{"compound": "adsorbate-free Ge(001)-(2×1)", "system": "reaction Sn (adatom) + Ge (top layer) → Sn (top layer) + Ge (adatom) (an adatom's exchange into the top layer), slab model with a 2.56 nm² lateral cell", "method": "RPBE//r²SCAN+rVV10", "remark": "not checked against measurements", "E_rxn [eV]": 0.33, "ΔE_rxn, product at the best site found [eV]": 0.14}
{"compound": "HF2⁻-induced splitting of In(OH)2(H2O)-NHIn(OH)2(H2O) (InN model cluster) at its In–N bond under aqueous conditions", "system": "extra explicit waters: 3, etchant: 1 M, path: new group binds to the metal first", "method": "ωB97M-V/SMD//B3LYP-D4", "remark": "this method missed its lab check; includes the metal's uptake of water; the metal may hold too few waters; forms with a further bridge, which can be much lower, were left out", "electronic energy of the reactant complex relative to the isolated reactants [kJ/mol]": -121.2, "electronic energy change from the separated reactants to the first transition state (forming the In-F bond) [kJ/mol]": -96.0, "first-intermediate electronic energy (after the metal binds a new group other than water, before bond cleavage) referenced to the reactants at infinite separation [kJ/mol]": -148.5, "electronic energy of TS2 (In–F bond formation) relative to separated reactants [kJ/mol]": -102.2, "Eel(INT2) − Eel(separated reactants) with the bond intact and a new non-H2O ligand on the metal [kJ/mol]": -157.1, "electronic energy of the indium–nitrogen bond cleavage transition state (TS3) referenced to the infinitely separated reactants [kJ/mol]": -79.4}